Computed values

Formula & Space group & System & Method & Remark & Result & lab value \\
\hline
AgAlSiTe$_4$ & I$\bar{4}$ & - & G0W0 with spin-orbit coupling & - & theoretical E$_g$ 1.9 eV & - \\
hafnium tantalum silicide (HfTa$_3$Si$_2$) & Cmmm & (010) surface & r2SCAN & - & surface energy γ 3.0 J/m2 & - \\
CaV2O6 & C2/m & interstitial Li & r2SCAN & may include the filling of a band & binding energy E$_b$ of one inserted Li atom 2.00 eV; insertion voltage for a single Li atom 2.00 V & - \\
calcium nickel oxide (CaNiO$_3$) & P6$_3$22 & - & r2SCAN+U & - & G 58 GPa; Young's modulus 151 GPa & - \\
SiS2 & C2/c & - & r2SCAN+rVV10, without spin-orbit coupling, at 300 K & - & DOS effective mass of electrons m$_{de}$ 1.46 mₑ; DOS effective mass m$_d$* for holes 3.32 mₑ & - \\
chromium titanium molybdenum oxide (CrTiMoO$_8$) & P2$_1$/m & - & HSE06 & - & theoretical E$_g$ 3.1 eV & - \\
Ni20Sn3B6 & Fm-3m & (110) surface, no spin & r2SCAN & - & surface energy γ 2.1 J/m2 & - \\
InTi$_2$(PO$_4$)$_3$ & R$\bar{3}$c & start: r²SCAN & G₀W₀@r2SCAN & - & G0W0-corrected r2SCAN minimum direct band gap 4.20 eV; minimum direct gap minus fundamental gap from G0W0 on top of r2SCAN 0.02 eV & - \\
tantalum platinum carbide (Ta$_2$PtC$_2$) & I4/mmm & - & PBEsol & - & average volume per atom 12 Å³ per atom & - \\
Pu2C3-type yttrium sesquicarbide & - & (211) surface & r2SCAN & - & surface energy γ 1.2 J/m2 & - \\
LaTa3W3MoS14 & P63/m & (0001) surface & HSE06, as a correction to r2SCAN+rVV10 & - & HSE06 ionization potential of the most stable surface 3.43 eV; electron affinity χ calculated with HSE06 1.90 eV & - \\
iron tin selenide (Fe$_2$SnSe$_5$) & P$\bar{1}$ & spin-paired calculation & r2SCAN+rVV10 & - & ρ$_{calc}$ 6.81 g/cm3; energy of cohesion 3.67 eV per atom & - \\
lanthanum gold oxide (LaAuO$_2$) & R$\bar{3}$m & - & r2SCAN & - & theoretical E$_g$ 2.9 eV & - \\
calcium vanadium oxide (Ca$_{10}$V$_6$O$_{25}$) & P$\bar{6}$ & - & derived from HSE06, and from the study of self-trapping (r2SCAN+rVV10, with the carrier's self-interaction removed) & - & theoretical band gap E$_g$ less the depth of the STH state 1.96 eV & - \\
lutetium hafnium fluoride (LuHfF$_7$) & P2$_1$/c & - & r2SCAN & - & magnetization M 0.0 μB/atom & - \\
CsCl-type RhGa & - & (211) surface & r2SCAN & - & surface energy γ 1.5 J/m2 & - \\
cesium lanthanum ruthenium arsenide (CsLaRu$_4$As$_4$) & P4/mmm & - & r2SCAN & - & formation energy -0.7 eV per atom & - \\
silver cadmium aluminum selenide (AgCd$_2$AlSe$_4$) & I$\bar{4}$2m & As on the Se site & the study of a defect (r2SCAN+rVV10, along one configuration coordinate) & - & total Huang-Rhys (HR) factor of the defect centre 9.4; room-temperature spectral width of the acceptor emission 0.27 eV & - \\
tin vanadium oxide (SnV$_2$O$_7$) & Pa$\bar{3}$ & - & a learned potential, harmonic, on a structure that the potential relaxed and DFT didn't & - & MLIP-predicted lowest ω$_{opt}$(Γ) (< 0 if imaginary) 53 cm^-1; ω$_{max}$(Γ) (MLIP, no LO-TO splitting) 1072 cm^-1; lowest phonon frequency at cell-doubling wavevectors from a machine-learning potential (negative if imaginary) -39 cm^-1; largest imaginary phonon frequency from a machine-learning potential (given as negative, 0 if none) -39 cm^-1; maximum phonon frequency (machine-learning potential) 1073 cm^-1 & - \\
ordered RhIn$_{0.5}$Ga$_{0.5}$ & P4/mmm & (110) surface & r2SCAN & - & surface energy γ 1.5 J/m2 & - \\
CoTe2 & Pbcn & - & r2SCAN & - & maximum local moment m$_{max}$ 1.12 Bohr magnetons; saturation magnetization 0.17 T; magnitude of the spin polarization at the Fermi level 95 %; energy of the lowest non-ferromagnetic order relative to the ferromagnetic state 59 meV per magnetic atom & - \\
ZnAl$_2$GeAs$_4$ & I$\bar{4}$2m & (102) surface, slab: large & the study of adsorption in HSE06+D4 (starting from r2SCAN's structures) & - & HSE06+D4 adsorption energy of hydrogen -0.05 eV & - \\
pyrochlore La2Ti2O7 & Fd-3m & (110) surface & r2SCAN & - & surface energy γ 1.4 J/m2 & - \\
Sr16AcBi8Sc7O48 & P-1 & - & HSE06 & - & average volume per atom 14 Å³ per atom & - \\
Ni(OH)2 & P-3m1 & scheme: MBD-FI, parts: layers & HSE06+MBD-FI (on r2SCAN+U+rVV10's structures) & - & exfoliation energy at the HSE06+MBD-FI level 36.0 meV/Å² & - \\
ScAs & P63/mmc & (10-10) surface & RPBE & - & adsorption energy of atomic nitrogen at the GGA-RPBE level 0.94 eV & - \\
nickel copper germanide (Ni$_2$Cu$_{49}$Ge$_6$) & Cm & (001) surface & RPBE & - & adsorption energy of atomic hydrogen at the GGA-RPBE level -0.34 eV; E$_{ads}$ of OH (RPBE) -0.10 eV; E$_{ads}$(H) − E$_{ads}$(OH) (RPBE) -0.24 eV & - \\
c-boron nitride & - & - & r2SCAN & - & formation energy -1.3 eV per atom & formation enthalpy = -266.1 kJ/mol (cubic (c-BN), 298 K) \\
Al$_3$SbBr$_6$ & P6$_3$ & - & HSE06 & - & theoretical E$_g$ 3.1 eV & - \\
intermetallic MnFe$_6$Co & R$\bar{3}$m & - & r2SCAN & - & maximum local moment m$_{max}$ 3.44 Bohr magnetons; saturation magnetization 2.61 T; magnitude of the spin polarization at the Fermi level 44 %; energy of the lowest non-ferromagnetic order relative to the ferromagnetic state 45 meV per magnetic atom & - \\
cadmium metaarsenate & P$\bar{3}$1m & - & HSE06 & - & theoretical E$_g$ 4.3 eV & - \\
NiPtGe3 & P-3m1 & (0001) surface & RPBE & - & adsorption energy of atomic hydrogen at the GGA-RPBE level 0.02 eV & - \\